PBEsol gives a (100) slab of CaMg2Zn9 (space group C2/m) (4.2 Å film) a surface energy of 1.07 J/m2.
HISS predicts that a (10-10) slab of WCo4Al (space group P-3m1) (12.0 Å film) (remark: doubtful: it includes the strain energy of another functional's geometry) has a surface energy of 1.86 J/m2.
HSE06 gives the (110) surface of Ti6N5 (space group C2/m) (12.8 Å film) (remark: doubtful: it includes the strain energy of another functional's geometry) a surface energy of 2.60 J/m2.
PBEsol gives the (110) surface of MoCoGa (space group F-43m) (7.9 Å film) a surface energy of 2.74 J/m2.
HSEsol predicts that the (010) surface of Sc6GeSe2S3 (space group C2/m) (11.2 Å film) (remark: doubtful: it includes the strain energy of another functional's geometry) has a surface energy of 1.00 J/m2.
r2SCAN predicts that the (11-20) surface of YH2Cl (space group P6/mmm) (3.8 Å film) has a surface energy of 0.46 J/m2.
N12 predicts that the (110) surface of CsPdBr3 (space group C2/c) (12.7 Å film) (remark: doubtful: it includes the strain energy of another functional's geometry) has a surface energy of 0.05 J/m2.
HSE06 predicts that the (001) surface of B-Ta2O5 (space group C2/c) (13.4 Å film) has a surface energy of 1.64 J/m2.